Simulation summary

underdense amorphous InGaZnO4 of density 5.53 g/cm³, O atom (bonded to 2 In and 1 Ga; 3.20 Å from the defect) at an O vacancy (charge 0; the missing O was bonded to 2 In, 1 Ga and 1 Zn; nearest metals Zn at 1.5 Å, Ga at 1.6 Å, In at 2.3 Å, In at 2.6 Å and Zn at 3.8 Å) by DFT (r2SCAN) (remark: such values missed their lab check; a learned potential made the glass) => quadrupole coupling C_Q of ¹⁷O 3.33 MHz, field-gradient asymmetry η 0.17